Computed values

RhYC2 (Amm2) was studied in MACE-MPA-0 (machine-learned potential) (remark: without LO-TO splitting), where its highest zone-center phonon frequency equals 1316 cm⁻¹.
Within HSE06, In2Co (P4/mmm) is found to have an elastic constant C13 of 59.65 GPa, an elastic constant C33 of 243.5 GPa, an elastic constant C44 of 32.92 GPa, a Poisson's ratio (Hill average) of 0.292, a longitudinal speed of sound in a polycrystal of 4.485 km/s and a transverse speed of sound in a polycrystal of 2.432 km/s.
NiCuP (F-43m) was studied in SOGGA, where its elastic constant C44 equals 71.88 GPa, its Drude plasma energy (mean over directions) equals 7.403 eV, its resistivity times mean free path, ρλ (mean over directions) equals 6.198 10⁻¹⁶ Ω m², its Poisson's ratio (Hill average) equals 0.340, its longitudinal speed of sound in a polycrystal equals 6.151 km/s and its transverse speed of sound in a polycrystal equals 3.026 km/s.
In3AgLa2 (P3m1) was studied in r2SCAN, where its formation energy equals -0.63 eV per atom.